Computed values

r²SCAN on HSE06 geometries run on zincblende SiGe (#216), Fe_i center, an ordered alloy, charge +1, spin 3/2, about C3v symmetry, nucleus: Ge with 4 Si at 2.38 to 2.40 Å, 4.89 Å from the atom with the most spin (remark: the isotropic part lacks core polarization) finished: ⁷³Ge isotropic HF parameter a = -2.10 MHz, ⁷³Ge axial hyperfine parameter b (defined by A∥ = a + 2b) = -0.81 MHz